DFT results

DFT-r2SCAN gives Ta2WSi2 (P4/mbm) a density of states within about 0.4 eV of the Fermi level of 0.508 states/eV per atom.
PET-MAD-S 1.6 (machine-learned potential) predicts that a (110)-oriented surface of Ag2CuAl (P4mm, no. 99) (thickness t = 8.5 Å) has a surface energy of 1.15 J/m2.
DFT-PBEsol predicts that ScNi3PtAu (R3m) has a density of states within about 0.4 eV of the Fermi level of 0.989 states/eV per atom, a shear modulus (Hill average) of 85.26 GPa, a Young's modulus (Hill average) of 222.8 GPa, a highest zone-centre vibration of the computed cell of 350.9 cm⁻¹, a Poisson's ratio (Hill average) of 0.307 and a longitudinal speed of sound in a polycrystal of 4.973 km/s.
HISS gives a (100) thin film of Pb4CdTe5 (~8 Å thick ({322} of the parent cubic lattice), outermost Te replaced by S) an electron affinity of 4.01 eV.
DFT-PBEsol gives Al substituting for Zn in Mg5Zn3 (P63/mcm) (1 in 12) a density of states within about 0.4 eV of the Fermi level of 0.361 states/eV per atom.
DFT-r2SCAN gives a (001)-oriented surface of SrCuMnTe3 (P21/m, no. 11) (thickness t = 9.0 Å) a mean distance to the nearest neighbour of 2.811 Å, a distance between the film's outermost nuclei of 7.008 Å and a shortest distance between two atoms of 2.621 Å.
DFT-r2SCAN predicts that Mn3CoIr2Si6 (C2/m, no. 12) has a mean distance from Co to its 8 nearest neighbours of 2.413 Å and a mean distance from Ir to its 8 nearest neighbours of 2.476 Å.
DFT-r2SCAN predicts that Ga2Al5P4As3 (R3m, no. 160) has a lattice constant a of 3.932 Å and a lattice constant c of 67.35 Å.